Task: estimate the r2SCAN+SOC result for Cd4ZnS3Se2 [Cm] (remark: doubtful: it includes the strain energy of another functional's geometry).
Answer: E_form -0.81 eV/atom

Q: What does PET-OMat-S (machine-learned potential) give for NiZn13 [C2/m, monoclinic]?
A: The E_form is -0.06 eV/atom.

Q: What does DFT-PBEsol give for ordered Hg0.8Zn0.2Se0.4Te0.6 [R3m, rhombohedral]?
A: The E_form is -0.20 eV/atom.

Task: estimate the mBEEF result for a sheet of YTeBr [Pmmn] (1 layer) (remark: doubtful: it includes the strain energy of another functional's geometry).
Answer: E_form -1.88 eV/atom

Q: What does DFT (r2SCAN) give for Ag2TiTe3 [Cmc2_1, orthorhombic]?
A: The E_form is -0.36 eV/atom.

Task: estimate the PET-MAD-S 1.6 (machine-learned potential) result for ordered As2Sb2Te0.5Se2.5 [P2/m, monoclinic] (remark: doubtful: it includes the strain energy of another functional's geometry).
Answer: E_form -0.08 eV/atom

Task: estimate the optB88-vdW result for Bi3SbGa2Te9 [Cm, monoclinic] (remark: doubtful: it includes the strain energy of another functional's geometry).
Answer: E_form -0.17 eV/atom

Task: estimate the BEEF-vdW result for V2Se3 [Cm] (remark: doubtful: it includes the strain energy of another functional's geometry).
Answer: E_form -0.57 eV/atom

Task: estimate the hybrid DFT (HSE06) result for Co2Pt2Ni5 [C2/m] (remark: doubtful: it includes the strain energy of another functional's geometry).
Answer: E_form -0.24 eV/atom

Task: estimate the PET-MAD-S 1.6 (machine-learned potential) result for ordered CaNbSn0.5Ge0.5 [Cmcm, orthorhombic].
Answer: E_form -0.43 eV/atom

Task: estimate the r2SCAN+SOC result for AgHg2AlSe4 [I-42m, tetragonal] (remark: doubtful: it includes the strain energy of another functional's geometry).
Answer: E_form -0.50 eV/atom

Task: estimate the DFT-PBEsol result for AgSbH6 [Fm-3m, cubic].
Answer: E_form 0.36 eV/atom

Task: estimate the DFT-PBEsol result for CoSe2 [C2/m, monoclinic].
Answer: E_form -0.40 eV/atom
When CoSe2 (phase not stated) is measured, the formation enthalpy is -105.5 kJ/mol, or -0.36448 eV/atom (298 K).

Task: estimate the DFT (r2SCAN) result for RbNaPtC6N6 [P312, trigonal].
Answer: E_form -0.02 eV/atom

Q: What does TPSS give for ordered Na0.5Li0.5BeAs [P-3m1, trigonal] (remark: doubtful: it includes the strain energy of another functional's geometry)?
A: The E_form is -0.45 eV/atom.

Task: estimate the DFT (r2SCAN) result for IrAlF6 [R-3, rhombohedral].
Answer: E_form -2.66 eV/atom

Q: What does DFT (r2SCAN) give for ordered AgAlSe1.5Te0.5 [C2, monoclinic]?
A: The E_form is -0.66 eV/atom.

Q: What does PET-OMat-S (machine-learned potential) give for Tl2HfCl4IBr [Cm] (remark: doubtful: it relaxed to a cell whose proportions differ from the given one's by over 8%)?
A: The E_form is -1.55 eV/atom.

Q: What does hybrid DFT (HSE06) give for PtTa2Te5Se [Cm] (remark: doubtful: it includes the strain energy of another functional's geometry)?
A: The E_form is -0.51 eV/atom.

Q: What does MACE-MPA-0 (machine-learned potential) give for CeTiGe [P4/nmm]?
A: The E_form is -0.58 eV/atom.

Q: What does DFT-PBEsol give for Ag2BiO3 [Pnn2, orthorhombic]?
A: The E_form is -0.57 eV/atom.

Task: estimate the r2SCAN-L result for PtAuAg10 [Cm] (remark: doubtful: it includes the strain energy of another functional's geometry).
Answer: E_form 0.00 eV/atom

Q: What does hybrid DFT (HSE06) give for ordered Ta0.5Nb0.5Pd6Zn [I4/mmm, tetragonal]?
A: The E_form is -0.61 eV/atom.

Q: What does DFT (LDA) give for Rb2CdCl2Br2 [I4/mmm, tetragonal] (remark: doubtful: it includes the strain energy of another functional's geometry)?
A: The E_form is -1.69 eV/atom.